First-principles data

Cd3Zn3Se5Te in P3m1, -0.8% biaxial strain in the (0001) plane | r²SCAN | calculated smallest direct gap 0.895 eV
C₆N₁₂O₁₆ in P2₁/c, at 3 GPa | HSE06+D3 | calculated smallest direct gap 4.014 eV